Simulation summary

HfN [#225], Ar trapped at a vacancy of Hf; PBEsol on rescaled r²SCAN geometries (remark: not checked against measurements; the small cell strains the interstitial, raising its energy); log10 of the vacancy concentration per host atom required to trap 50% of the Ar at 100 °C: -108.5; log10 of the vacancy concentration per host atom required to trap 50% of the Ar at 400 °C: -60.0; log10 of the vacancy concentration per host atom required to trap 50% of the Ar at 800 °C: -37.5